{"compound": "reaction CH3CH2OH* → CH3CH2O* + H* on Ru(0001) precovered with 1.3 DMPD per nm²", "system": "1.59 nm² cell, dmpd: 2,4-dimethylpentadienyl", "method": "rev-vdW-DF2", "remark": "this method missed its lab check on clean surfaces' barriers", "activation barrier relative to the adsorbed reactant [eV]": 0.59, "reverse activation barrier from the separately adsorbed products [eV]": 1.25}
{"compound": "surface reaction Rh(CH2CHCH2)3_ads → Rh(CH2CHCH2)2(CH2CHCH)_ads + H_ads on Rh(211) with 7.3 × 10¹⁴ cm⁻² of preadsorbed CO", "system": "1.78 nm² surface supercell", "method": "RPBE//rev-vdW-DF2", "remark": "an adsorbed state may be short-lived; the barrier may be too high, as the path starts above the reactants' lowest state; the reactant is unbound in this method, so this means little", "activation barrier relative to the adsorbed reactant [eV]": 1.23}